Simulation summary

A Br atom occupying an I lattice site (site 2 of 2) in GaI2 (space group No. 5) (1 out of 16) was studied in vdW-DF-C09 (remark: doubtful), where its energy of substitution equals -0.24 eV.